First-principles data

At the ωB97M-V//r2SCAN+rVV10 level, the reaction Sn* + 4 F* + 3 NH3(g) → Sn vacancy + SnF(NH2)3(g) + 3 HF(g) at a top Sn atom (originally bonded to 6 F) on SnF4 surface with (001) orientation (1.65 nm² cell) (remark: r2SCAN+rVV10 missed its lab check on which materials etch) shows an overall reaction energy per atom removed of 5.57 eV.
At the DD-r2SCAN level, W on Hf's site next to interstitial H in HfZrO4 [Pc] (net spin 1 μB at charge 0 and 2 μB at charge -1, in a metastable form at charge -1) (remark: the carrier changes its orbital on the way; one vibration describes it poorly; the host also self-traps holes; such barriers missed their lab check, and real ones can be far lower) shows a Marcus capture barrier (hole capture at charge -1) of 1.43 eV.
At the ωB97M-V//r2SCAN+rVV10 level, the reaction O-H* + TiCl4 → O-TiCl3* + HCl (first ligand exchange) on GaAs(110), outermost Ga atoms each bonded to one OH, outermost As atoms each bonded to one H (1.35 nm² cell) (remark: not checked against measurements) shows an adsorption energy before reaction (negative if bound) of -1.22 eV, a reaction energy (from the separated reactants to the separated products) of -0.79 eV, a reaction energy (from the separated reactants to the separated products, at the best site found) of -0.91 eV, a reaction energy (from the separated reactants to the adsorbed products, before desorption) of -1.09 eV and a desorption energy of the gaseous product of 0.29 eV.
At the PBEsol ΔSCF on r2SCAN+rVV10 geometries level, a surface O atom (bonded to 2 Hf, and to Mo of the adsorbate; 0.1 Å above the adsorbate-free surface's top heavy atom) beside reacted MoF6 (split into F5Mo (on Hf and O) and F (on Hf)) on fluorinated monoclinic HfO2(001), with 7.6 bridging F per nm² (coverage 0.95 per nm²) (remark: its lab check passed, but had no case like this; one of several forms of this termination; the surface is metastable, as it has a lower form; other products may be lower) shows a core-level O 1s binding energy (from the vacuum level of the adsorbate-free surface, calibrated to one measured line) of 537.90 eV and a core-level O 1s binding-energy shift (relative to the substrate's own line) of 1.38 eV.
According to PBEsol ΔSCF on r2SCAN geometries, the C–In complex (C_Ge–In_Ge) in Ge (at the measured lattice, charge -1, atom: C with 3 Ge at 2.05 to 2.06 Å and 1 In at 2.27 Å, part of the defect) (remark: such values missed their lab check; one k-point can split like atoms by about 0.3 eV; less sure, as charge may have moved towards the hole) has a core-level C 1s binding-energy shift (relative to C on Ge's site at charge 0) of -0.65 eV.
According to r2SCAN+rVV10//rev-vdW-DF2, the decomposition of CH3C(CH2)N* into CH2C(CH2)N* and H* over Ni/Si-terminated NiSi(010) (lattice constants ordered b < a < c) (remark: the same calculation in rev-vdW-DF2 missed its lab check) has an activation barrier from the adsorbed reactant of 0.65 eV.
According to DFT (r2SCAN), a Zn atom (bonded to 4 O; to 5 O without the defect; 3.94 Å from the defect) at an O vacancy holding one H (charge +1; as H on metal; the missing O was bonded to 2 Ga and 1 Zn; nearest metals Ga at 1.7 Å, Zn at 2.0 Å, Ga at 2.9 Å, Zn at 3.1 Å and Ga at 3.4 Å) in amorphous ternary oxide containing gallium and zinc in a mole ratio of 1 to 5 (remark: such values missed their lab check; a learned potential made the glass) has a quadrupole coupling C_Q of ⁶⁷Zn of -23.2 MHz and a field-gradient asymmetry η of 0.81.
At the rev-vdW-DF2 level, the reaction 1/2 [ScBr3]2(g) + 5/4 Si2H6(g) → ScSi(s) + 3/2 SiBr2(g) + 15/4 H2(g) (remark: this method missed its lab check, putting depositions too far uphill) shows an electronic reaction energy of 2.93 eV, a reaction free energy with each gas at 1 bar (200 °C) of 0.81 eV, a reaction free energy with each gas at 1 bar (300 °C) of 0.41 eV and a reaction free energy with each gas at 1 bar (400 °C) of 0.01 eV.